First-principles data

Ru(0001)-(2×2) with 0.25 ML of O in hcp sites, Cl atom (in Cl3Hf; bonded to Hf) of the adsorbed product of the step HfCl4 → HfCl3* + Cl*, θ = 0.99 nm⁻² by r2SCAN on r2SCAN+rVV10 geometries (remark: the product may have lower forms) → ground-state Bader charge of Cl -0.61 e, Bader charge of Cl with the core hole (hole charge included) 0.04 e, change in adsorbate Bader electron population from the ground state to the core-hole state (overestimates electron transfer) 0.70